With transition-state theory on r²SCAN+rVV10, we obtain for the reaction GaCl3(g) → GaCl2* + Cl* (dissociative adsorption; GaCl2 goes to the As atom and Cl to the Ga atom) at two bonded surface atoms (bare Ga and bare As) on (2×2) reconstruction of clean GaAs(111)A (1.66 nm² supercell) (remark: this method missed its lab check on barriers) a log10(k/s⁻¹) from the adsorbed state at 400 °C of 11.6, a log10(k/s⁻¹) from the adsorbed state at 550 °C of 11.7 and a log10(k/s⁻¹) from the adsorbed state at 700 °C of 11.8. Calculations on Mg on Al's site next to Si on Al's site in rhombohedral LaAlO3 (space group R-3c) (in its lowest form at each charge) with DD-r²SCAN (remark: rough, as the host's stress is far from linear; the supercell may bias an open shell's anisotropy; not checked against measurements) yield a minimum principal component of the elastic dipole tensor, charge state +2, Fermi level at the valence band maximum (positive for expansion) of -1.9 eV, a P_2 (principal elastic dipole components ordered P_1 ≤ P_2 ≤ P_3, positive = expansive), q = +2, E_F = E_VBM of 6.0 eV and a maximum eigenvalue of the elastic dipole tensor P_ij for q = +2 and E_F = E_VBM (positive = expansive) of 12.2 eV. Calculations on the aqueous TaO(OH)₂-OTaO(OH)₂ + HF₂⁻ reaction (Ta–O cleavage, Ta₂O₅ cluster model) (3 additional explicit water molecules, 1 M etchant, pathway in which the metal first binds the incoming group) with ωB97M-V/C-PCM//B3LYP-D4 (remark: this method missed its lab check; includes the metal's uptake of water; the metal may hold too few waters; forms with a further bridge, which can be much lower, were left out) yield a Gibbs free energy of the reactant complex relative to the separated reactants at 25 °C of -117.4 kJ/mol, a G(TS1) − G(separated reactants) for Ta–F bond formation with H transfer at 25 °C of -96.4 kJ/mol, a relative free energy of the second transition structure (H transfer) at 25 °C, with the sum of the isolated reactants set to zero of -155.1 kJ/mol, a relative Gibbs energy ΔG of INT2 (bond uncleaved, incoming non-water group bound to the metal, 25 °C, separated reactants as zero) of -171.2 kJ/mol and a ΔG‡ for Ta-F bond formation via TS3 measured from the separated reactants at 25 °C of -145.1 kJ/mol. Calculations on the reaction MoI4* → MoI3* + I* on Mo(110) precovered with 3.6 C2H5 per nm² (1.12 nm² cell) with harmonic transition-state theory on RPBE//rev-vdW-DF2 (remark: the barrier may be too high, as the path starts above the reactants' lowest state; the saddle has no imaginary mode on a rigid slab; the layer rearranges into a higher form than its reference, and a lower one may exist; may be too fast, as any rise to the separated fragments isn't counted) yield a log10 of the unblocked reaction probability per gas-surface encounter at 300 °C (no blocking by the layer) of 0.0. Calculations on O-deficient site (V_O) with added S close to the a-HfO₂/a-In₂O₃ interface (in the amorphous In₂O₃, 2.4 Å away from interface 1) with HSE (remark: one site in one model; its depth differs with its charge) yield an integrated spin density in charge state +1 of 1 μ_B, a shortest interatomic distance from the S atom to a bonded neighbour, In, charge state +1 of 2.437 angstrom, a q_IAO(S), charge state +1 of -0.20 e and a largest Hirshfeld-projected spin on any one atom, an O atom, charge state +1 of 0.43 μ_B. Calculations on the Si-site vacancy in the interface region of SiO₂ on a 4H-SiC(11̄00) substrate (0.2 Å into 4H-SiC from interface 2, site bonded to 3 C + 1 O) with TASK (remark: one site in one model; the same calculation in HSE06 missed its lab check) yield an effective Hubbard correlation energy U of the defect at charge -3 of 0.62 eV. With ωB97M-V//ωB97X-D3(BJ), we obtain for the post-reaction complex of the gas-phase protolysis NiCl₂ + HBr → NiBrCl + HCl (triplet multiplicity) (remark: not checked against measurements) a ΔH_298 with respect to the isolated reactants of -48.6 kJ/mol. Calculations on the reaction SiH3CH3* → SiH2CH3* + H* on Si-terminated tetragonal MoSi2(112) precovered with 3.6 (Cp) per nm² (1.65 nm² cell) with harmonic transition-state theory on rev-vdW-DF2 (remark: this method missed its lab check on clean surfaces' barriers; the layer rearranges into a higher form than its reference, and a lower one may exist; the search may have missed a lower arrangement of the layer) yield a base-10 logarithm of the forward reaction rate constant in s⁻¹ at 200 °C of 0.2, a base-10 logarithm of the forward reaction rate constant in s⁻¹ at 300 °C of 2.1, a base-10 logarithm of the forward reaction rate constant in s⁻¹ at 400 °C of 3.5, a log₁₀(k_−1/s⁻¹), reverse step, per site with θ = 1 for each reacting adsorbate, T = 300 °C of 3.7 and a log10 of the unblocked reaction probability per gas-surface encounter at 300 °C (no blocking by the layer) of -10.8. Calculations on Pᵢ in molybdenum mononitride (space group No. 62) (another low-energy configuration, substitutional P on the N sublattice with the ejected N left off-lattice, P with 6 Mo and 7 N neighbors and 0.07 Å from the closest N site of the perfect crystal) with r²SCAN+rVV10 on rescaled r²SCAN geometries (remark: not checked against measurements; the small cell strains the interstitial, raising its energy) yield a ZPE-uncorrected site energy measured from the r2SCAN-preferred phosphorus site (coordination of 6 Mo and 7 N, host nitrogen displaced off the lattice sites) of 0.06 eV. With r²SCAN+rVV10, we obtain for Y/GaN(101̄0) (single adatom, bare surface) (remark: this method missed its lab check on barriers; the adatom is metastable, as it's lower once it enters or rearranges the surface) a hopping diffusion barrier E_hop along the lowest-barrier direction of 0.877 eV and an activation energy for surface diffusion by hopping, second-lowest-barrier direction of 2.892 eV. With LAK on r²SCAN geometries, we obtain for a Zn atom (bonded to 3 O; to 4 O without the defect; 2.25 Å from the defect) at an O vacancy with one H 3.4 Å away (charge -1; as H on metal; the missing O was bonded to 3 In and 1 Zn; the metals nearest to the vacant site are In at 1.7 Å, Zn at 2.0 Å, Zn at 2.2 Å, Zn at 2.7 Å and Zn at 3.0 Å) in amorphous In-Zn oxide (In:Zn = 1:3) (remark: such values missed their lab check; a learned potential made the glass; it may ionize in a larger cell; metals trap two of the electrons, and in HSE06 such forms are almost never as stable as charge +1) a ⁶⁷Zn quadrupole coupling constant (C_Q) of 47.0 MHz. Calculations on CH₃O adsorbates on η2-CuAl(001) with Al/Cu termination, b < c < a axis convention (supercell area of 1.23 nm²) with rev-vdW-DF2 (remark: the surface itself rearranges; at best metastable in rev-vdW-DF2; may be far too high, as forms that rebuild the surface were set aside) yield a work function at an adsorbate density of 8.1 nm⁻² of 2.76 eV and a mean net charge per adsorbate from Bader analysis, coverage 8.1 per nm² of -0.91 e.